Formula, System, Theory, Remark, Result
"hydroxylated monoclinic HfO2(-111), with 2.3 terminal OH and 2.3 bridging OH per nm²", "reaction O-H* + MoO2Cl2 → O-MoO2Cl* + HCl at a full inhibitor layer of (dimethylamino)trimethylsilane (bound by SiMe3(NMe2) + H* → SiC3H9* + C2H7N; 3.1 per nm²), 1.31 nm² cell", rev-vdW-DF2//r2SCAN+rVV10, not checked against measurements, reaction energy from the separated reactants to the separated products 1.61 eV
bare TiN(100) slab, "WOCl4 adsorbed on a full inhibitor layer of butanethiol (bound by BuSH → C4H9S* + ½ H2; 5.6 per nm²), less one molecule per cell,, surface cell area 1.78 nm²", transition-state theory on r2SCAN+rVV10, "not checked against measurements; it binds more strongly between the inhibitors; rates may be too high at low temperature; the adsorbed precursor is ionized, so this holds only at about one per cell; the reference layer relaxed to a lower form; with estimated vibrations", "Arrhenius desorption activation energy of the intact molecule at 400 °C 0.82 eV; lg(A/s⁻¹) for desorption of the undissociated molecule, T = 400 °C 16.7; common logarithm of k_des in s⁻¹ for the molecularly adsorbed species leaving intact at 250 °C 8.8; common logarithm of k_des in s⁻¹ for the molecularly adsorbed species leaving intact at 400 °C 10.6; common logarithm of k_des in s⁻¹ for the molecularly adsorbed species leaving intact at 550 °C 11.7"
amorphous SiO2 with 4.1 OH per nm², "reaction [C6H5O]* + MoO2Cl2 → Cl* + [C6H5O]MoO2Cl at a full inhibitor layer of phenol (bound by phenol + OH* → C6H5O* + H2O; 4.1 per nm²), 1.45 nm² cell", r2SCAN+rVV10, one patch of a glass that a learned potential made; the slab has a lower form, length of the reacting Mo–O bond in the transition-state structure 2.03 Å; length of the reacting Cl–Si bond in the transition-state structure 2.15 Å; length of the reacting Mo–Cl bond in the transition-state structure 2.68 Å; length of the reacting O–Si bond in the transition-state structure 2.14 Å